Formula & System & Functional & Remark & Transition-state energy relative to the separately adsorbed reactants [eV] \\
\hline
reaction Rh(EtCp)(cod)* + H* → Rh(cod)* + EtCpH* on Rh(100) & EtCpH: 1-ethylcyclopentadiene, cod: 1,5-cyclooctadiene & RPBE//rev-vdW-DF2 & an adsorbed state has a lower form, perhaps behind a barrier; the program warned about an electronic state; only an estimate, as no saddle converged & 1.08 \\
CHC + O → C2 + OH reaction with all species adsorbed on Ir(100) & - & optB88-vdW//rev-vdW-DF2 & the same calculation in rev-vdW-DF2 missed its lab check & 1.27 \\